DFT results

We ran DFT-r2SCAN on interstitial hydrogen in amorphous indium tungsten oxide (In:W = 5:1) (charge -1, with H bonded to In at 1.86 Å, In at 1.91 Å, In at 2.40 Å, and 2.35 Å from the nearest O) (remark: a learned potential made the glass; this method's wavenumbers just missed their lab check) and found that its highest H vibrational frequency in the harmonic approximation is 1621 cm-1 and its Bader atomic charge of H is -0.46 e.

When an O vacancy holding one H in amorphous In-Sn-Zn oxide (In:Sn:Zn = 1:1:1) (charge +1, with H bonded to Sn at 1.85 Å, In at 2.01 Å, and 2.52 Å from the nearest O) is calculated with DFT-r2SCAN (remark: a learned potential made the glass; this method's wavenumbers just missed their lab check), the highest H vibrational frequency in the harmonic approximation is 1606 cm-1 and the Bader atomic charge of H is -0.50 e.